DFT results

compound	symmetry	system	functional	result
orthorhombic Pd8Au7In3(331) surface	Cmmm	-	r2SCAN+rVV10	work function 5.0 eV
monoclinic CsGe2SiP3	C2/m	-	DFT-HSE06	theoretical band gap 1.9 eV
Ti4SiC2	Cmcm	dilute Cu solute	DFT-r2SCAN	heat of solution of Cu -0.01 eV; heat of solution of Cu at saturation 0.01 eV; change of volume by one atom of Cu 0.0 Å³; excess of the heat at saturation over that from the element 0.03 eV
triclinic Y12Co4H	P1	-	DFT-r2SCAN	net magnetic moment 0.0 μB per atom
tetragonal LiCd2Zn2AlS6	I-42d	substitutional P on the S site	the study of a defect (r2SCAN+rVV10, against HSE06's band edges, with one trapped carrier's self-interaction removed)	defect's formation energy in mid-gap, under the growth that favours it 0.92 eV
beta-CuI(0001) surface	P-3m1	-	r2SCAN+D4	surface energy 0.1 J/m²
tetragonal NpOTe	P4/nmm	-	DFT-r2SCAN	shear modulus 27 GPa; Young's modulus 63 GPa
Na3Ca2SbO6	Fddd	-	DFT-r2SCAN	bulk modulus 88 GPa
cubic Ti8Ru8Ir8Ga7Si	F-43m	-	DFT-r2SCAN	formation energy -0.9 eV per atom
orthorhombic Ca2Mg3Au9	C222	-	DFT-r2SCAN	density 11.74 g/cm³; energy above competing phases -5 meV/atom; cohesive energy 3.49 eV/atom; states at Fermi level 0.25 per eV per atom
hexagonal AlV3Mo6S18	P6_3/mmc	-	DFT-HSE06	theoretical least direct gap 0.89 eV
monoclinic PrCuS2	P2_1/c	-	DFT-r2SCAN	bulk modulus 78 GPa
Fe2Mo3O12	R-3c	element: Li	r2SCAN+U	capacity on filling it with Li 45 mAh/g
hexagonal Hf3WC4	P6_3/mmc	-	DFT-r2SCAN	net magnetic moment 0.0 μB per atom
monoclinic Na2HSiTe3O12F	Cm	-	HSEsol	theoretical band gap 3.0 eV
monoclinic HfZr4N6	C2/m	-	DFT-r2SCAN	bulk modulus 222 GPa